Simulation summary

- 2H-WS2 (P63/mmc), -2% biaxial strain in the (0001) plane: vdW-DF3-opt1 strain energy 14.33 meV/atom, mean in-plane stress (negative in compression) -6.399 GPa
- CeFeGe3 (I4mm), +2% strain along [001], no Poisson relaxation: CHGNet 0.3.0 (machine-learned potential) strain energy 2.406 meV/atom, σ_uniaxial (tensile > 0) 2.038 GPa